Simulation summary

* a-SiO2 (4.1 OH/nm²), reaction O-H* + O-GeBr3* → (O)2GeBr2* + HBr (later ligand exchange; following O-H* + GeBr4 → O-GeBr3* + HBr; the grafted Ge is bonded to one O of the surface), 1.45 nm² supercell: HSE06-D3(BJ)//r²SCAN+rVV10 (remark: not checked against measurements; one patch of a glass that a learned potential made) reaction energy to the separated products 1.08 eV, energy of reaction to the adsorbed products, without desorption 0.80 eV, E_des of the gas-phase product 0.28 eV
* non-crystalline In–Ga–Zn oxide with [In]:[Ga]:[Zn] = 4:1:1, In atom (bonded to 5 O; 3.99 Å from the defect) at two interstitial H from a split H2 (charge 0; as one H on metal and a hydroxyl; the metals nearest to either H are In at 1.8 Å, In at 2.6 Å, In at 2.6 Å, In at 2.6 Å and In at 2.7 Å): r2SCAN (remark: not checked against measurements; a learned potential made the glass; with the core hole its sign may differ) initial-state In 1s core-level binding energy shift relative to the In average in the defect-free film -0.43 eV, In 1s binding energy shift in the initial-state approximation, relative to the same atom without the defect -0.03 eV
* 2×1-reconstructed (100) face of silicon with each row consisting of identically oriented OH–Si–Si–H dimers, band of the Si-O stretch of OH bonded to Hf and Si (one mode per cell) at the reacting site before the step O-H* + O-HfCl3* → (O)2HfCl2* + HCl (earlier: HfCl4 binds at O-H and loses Cl as HCl), cell area 1.2 nm²: rev-vdW-DF2 vibrational frequency in the harmonic approximation 688 cm⁻¹
* the gas-phase ligand exchange GeH4 + SiH2I2 → GeH3I + SiH3I: ωB97X-D3(BJ) entropy of reaction at 298 K and 1 bar 11.8 J/(mol K), zero-point vibrational energy contribution to the heat of reaction 1.9 kJ/mol
* elementary step CCHC* → CHC* + C* over Rh(111) in the presence of 6.0 preadsorbed N* per nm², surface cell area 1.01 nm²: RPBE//rev-vdW-DF2 (remark: the layer has a lower arrangement that the search missed) ETS − EIS, with the adsorbed reactant as initial state 1.58 eV, activation barrier for the back reaction starting from separately adsorbed products 0.81 eV, coverage-induced shift of the transition-state energy from its clean-surface value, both relative to the gas phase 1.36 eV
* heterobilayer with SnS2 on top of polar CuInP2Se6, √3×√3 matched to 1×1, rotated by 30°, polar layer strained for commensurability, going from polar dipole away from SnS2 to polar dipole toward it: rev-vdW-DF2 (remark: not checked against measurements; sensitive to the choice of valence shells) total-energy change per area, ΔE_tot/A -0.55 meV Å⁻²
* hexagonal La2O3 (P-3m1), Si on La's site next to interstitial H, charge +1, spin 1/2, about C1 symmetry, nucleus: O with 4 La at 2.32 to 2.43 Å, 4.6 Å from the atom with the most spin: DD-PBE0 on HSE06 geometries (remark: this charge is never the stable one; probably depends on the cell's size) ¹⁷O A_iso -2.40 MHz, electron–nuclear dipolar coupling constant T for ¹⁷O (A∥ = A_iso + 2T) -4.24 MHz, nuclear quadrupole coupling constant of ¹⁷O 0.98 MHz, spin density integrated over the atom's Voronoi cell 0.080 electrons
* monoclinic zirconia (P21/c), Ti–F complex (Ti_Zr–F_O), charge -1, spin 1, on the O site with 3 Zr at a mean 2.09 Å, about C1 symmetry, nucleus: Ti with 6 O at 2.14 to 2.29 Å and 1 F at 2.20 Å, part of the defect and with the most spin: PBEsol on HSE06 geometries spin density integrated over the atom's Voronoi cell 1.333 electrons